r²SCAN run on RbK3Na2P2 (space group P3m1), fixed RbK3Na2As2 cell finished: lowest optical phonon at the zone centre (negative if imaginary) = 57.84 cm⁻¹
SevenNet-l3i5 (machine-learned potential) run on Heusler HfPd2Sn (space group Fm-3m), +1.6% biaxial strain in the (001) plane, other dimensions held finished: lowest optical phonon at the zone centre (negative if imaginary) = 43.15 cm⁻¹
GGA-PBEsol run on Mg2YPd2 (space group I4/mmm), fixed Mg2YNi2 cell finished: lowest optical phonon at the zone centre (negative if imaginary) = 104.7 cm⁻¹
rev-vdW-DF2 run on ZrPtGa (space group P63/mmc), +1.5% strain applied along the [11-20] axis finished: lowest optical phonon at the zone centre (negative if imaginary) = 51.93 cm⁻¹
r²SCAN run on LaCo2Ga (space group R-3m) finished: lowest optical phonon at the zone centre (negative if imaginary) = 55.36 cm⁻¹
r²SCAN run on Mg2CdHgSe4 (space group Pm), (100) biaxial strain, ε = +1.5% finished: lowest optical phonon at the zone centre (negative if imaginary) = 21.41 cm⁻¹
PET-OMat-S (machine-learned potential) run on MgPdGa (space group P-6m2) finished: lowest optical phonon at the zone centre (negative if imaginary) = 72.17 cm⁻¹
r²SCAN run on FeCo2Zn (space group Fm-3m) finished: lowest optical phonon at the zone centre (negative if imaginary) = 212.2 cm⁻¹
r²SCAN run on CsCl-type RhIn (space group Pm-3m), -1% biaxial strain in the (001) plane finished: lowest optical phonon at the zone centre (negative if imaginary) = 171.6 cm⁻¹
Stillinger-Weber (force field) run on ZnHg3Se2Te2 (space group Cmm2) finished: lowest optical phonon at the zone centre (negative if imaginary) = 51.75 cm⁻¹
HISS run on PtPdSn4 (space group P4/mmm) finished: lowest optical phonon at the zone centre (negative if imaginary) = 67.24 cm⁻¹
BEEF-vdW run on AuGaS2 (space group I-42d) finished: lowest optical phonon at the zone centre (negative if imaginary) = -44.03 cm⁻¹
r²SCAN run on V5Ge (space group Cmmm), at 10 GPa finished: lowest optical phonon at the zone centre (negative if imaginary) = 139.2 cm⁻¹
GGA-PBEsol run on CuIn3As2Se2 (space group P-4m2) finished: lowest optical phonon at the zone centre (negative if imaginary) = 41.28 cm⁻¹, mean lattice thermal conductivity at 300 K = 8.297 W/(m K), lattice thermal conductivity across the c axis at 300 K = 8.933 W/(m K), lattice thermal conductivity along the c axis at 300 K = 7.026 W/(m K), mean lattice thermal conductivity at 300 K with a single isotope of each element = 8.337 W/(m K)
GGA-PBEsol run on Al2B4As3Sb3 (space group P3m1) finished: lowest optical phonon at the zone centre (negative if imaginary) = 48.43 cm⁻¹
SOGGA run on MgPt2In (space group P4/mmm) finished: lowest optical phonon at the zone centre (negative if imaginary) = 96.14 cm⁻¹
SevenNet-l3i5+D3(BJ) (machine-learned potential) run on As2Se3 (space group P-3m1), (0001) biaxial strain, ε = +0.8% finished: lowest optical phonon at the zone centre (negative if imaginary) = 36.76 cm⁻¹
HSE run on Nb4Au3 (space group P6/mmm), fixed Nb4Cu3 cell finished: lowest optical phonon at the zone centre (negative if imaginary) = 29.73 cm⁻¹
r²SCAN run on Sn5S2Se2Te (space group R3m) finished: lowest optical phonon at the zone centre (negative if imaginary) = 29.80 cm⁻¹
r²SCAN+D3(BJ) run on gamma-InSe, under an applied pressure of 4.5 GPa finished: lowest optical phonon at the zone centre (negative if imaginary) = 43.33 cm⁻¹
WC run on LiLaSTe (space group P3m1) finished: lowest optical phonon at the zone centre (negative if imaginary) = 88.88 cm⁻¹
HISS run on alpha-TiPd finished: lowest optical phonon at the zone centre (negative if imaginary) = 78.98 cm⁻¹
GGA-PBEsol run on NaHClBr (space group Cm), (100) biaxial strain, ε = -0.75% finished: lowest optical phonon at the zone centre (negative if imaginary) = 72.45 cm⁻¹, mean electronic relative permittivity = 2.583, long-wavelength refractive index (mean over directions) = 1.607
r²SCAN run on B1 YN, -1.5% strain applied along the [001] axis finished: lowest optical phonon at the zone centre (negative if imaginary) = 174.5 cm⁻¹
GGA-PBEsol run on Ba2TlVO6 (space group I4/m) finished: lowest optical phonon at the zone centre (negative if imaginary) = 33.02 cm⁻¹, mean electronic relative permittivity = 7.114, long-wavelength refractive index (mean over directions) = 2.667
GGA-PBEsol run on BiInSe2 (space group R3m) finished: lowest optical phonon at the zone centre (negative if imaginary) = 51.33 cm⁻¹
r²SCAN run on InGa2As3 (space group P63mc) finished: lowest optical phonon at the zone centre (negative if imaginary) = 32.88 cm⁻¹, mean lattice thermal conductivity at 300 K = 18.58 W/(m K), lattice thermal conductivity across the c axis at 300 K = 20.91 W/(m K), mean lattice thermal conductivity at 300 K with a single isotope of each element = 18.80 W/(m K)
PET-OMat-S (machine-learned potential) run on NiAg2Si (space group I-4m2) finished: lowest optical phonon at the zone centre (negative if imaginary) = -43.30 cm⁻¹
PET-OMAD-S (machine-learned potential) run on B8P5Sb3 (space group Pm) finished: lowest optical phonon at the zone centre (negative if imaginary) = 85.84 cm⁻¹
r²SCAN run on Ag2HfCl2Br4 (space group C2/m) finished: lowest optical phonon at the zone centre (negative if imaginary) = 15.21 cm⁻¹, mean electronic relative permittivity = 3.929, long-wavelength refractive index (mean over directions) = 1.982
PET-OMAD-S (machine-learned potential) run on NbTiSiGe3 (space group C2) finished: lowest optical phonon at the zone centre (negative if imaginary) = 121.4 cm⁻¹
optPBE-vdW run on SrMg2H6 (space group P-31m), (11-20) biaxial strain, ε = -1.5% finished: lowest optical phonon at the zone centre (negative if imaginary) = 104.1 cm⁻¹